DFT results

amorphous Al2O3 on single-layer MoS2, Mo atom (bonded to 5 S at 2.36 to 2.38 Å; 2.4 Å from the defect's centre; 3.0 Å into the monolayer MoS2 from the other interface) at an S vacancy (charge 0; 1.6 Å into the monolayer MoS2 from the interface) in a stack
functional: r2SCAN ΔSCF on HSE06+D3(BJ) geometries
remark: atoms' shifts narrowly missed their lab check; one small model of the interface
XPS binding-energy shift of Mo 3d from the same atom's defect-free value: -0.11 eV

Mo(110)/amorphous Al2O3/Mo(110) with an excess of 6.2 O atoms nm⁻², Mo atom (bonded to 2 O at 2.15 to 2.25 Å and 7 Mo at 2.54 to 3.12 Å; 3.0 Å from the defect's centre; in the electrode's outer plane) at La on Mo's site (0.6 Å outside the electrode's outer plane) in a stack
functional: r2SCAN ΔSCF
remark: atoms' shifts narrowly missed their lab check; one small model of the interface; the stack has a lower, rebuilt form
XPS binding-energy shift of Mo 3d from the same atom's defect-free value: -0.33 eV

amorphous HfO2 on single-layer MoS2, Mo atom (bonded to 5 S at 2.38 to 2.40 Å and 1 Cl at 2.47 Å; bonded to the added Cl; 3.1 Å into the monolayer MoS2 from the interface) at Cl on S's site with added H (charge +1; spin moment 1 μB; 0.6 Å into the monolayer MoS2 from the interface) in a stack
functional: HSE06 ΔSCF on HSE06+D3(BJ) geometries
remark: atoms' shifts narrowly missed their lab check; one small model of the interface; the mean of any spin-split line
XPS binding-energy shift of Mo 3d from the same atom's defect-free value: 0.11 eV